First-principles data

We ran r2SCAN+rVV10 on Sc2SiTe5 (space group P-1) and found that its calculated bandgap is 0.00 eV.

We ran DFT-r2SCAN on GaIr3Fe4 (space group P-6m2) and found that its calculated bandgap is 0.00 eV.

When CrMn2SbS6 (space group C2/c) is calculated with r2SCAN+rVV10, the calculated bandgap is 0.00 eV.

When RbAlSe2O8 (space group P-3) is calculated with DFT-HSE06, the calculated bandgap is 5.86 eV.

When WTiLa2S6 (space group P21/m) is calculated with r2SCAN+rVV10, the calculated bandgap is 0.00 eV.

When Y2WN4 (space group Pnma) is calculated with DFT-r2SCAN, the calculated bandgap is 2.49 eV.

When MoFeO3 (space group P63/mmc) is calculated with r2SCAN+U, the calculated bandgap is 1.22 eV.

We ran DFT-r2SCAN on Hf2CdSrO6 (space group Cmcm) and found that its calculated bandgap is 3.72 eV.

We ran DFT-HSE06 on AlBO3 (aluminum orthoborate) (space group C2/c) and found that its calculated bandgap is 6.93 eV.

We ran DFT-HSE06 on TcO3 (technetium trioxide) (space group Pnma) and found that its calculated bandgap is 1.76 eV.

We ran DFT-HSE06 on TiLa2O5 (space group Cmc21) and found that its calculated bandgap is 4.69 eV.

When Ni4CuO5 (space group I4/m) is calculated with r2SCAN+U, the calculated bandgap is 0.69 eV.

We ran DFT-r2SCAN on Sn2Au7C (space group C2/m) and found that its calculated bandgap is 0.00 eV.

We ran DFT-HSE06 on cubic BAs (space group F-43m) and found that its calculated bandgap is 1.82 eV. In experiments on BAs (F-43m), the band gap is 1.82 eV (zincblende).

We ran DFT-HSE06 on BaMnO2 (space group Imma) and found that its calculated bandgap is 1.58 eV.

When Y3MnO6 (space group P2/c) is calculated with r2SCAN+U, the calculated bandgap is 2.94 eV.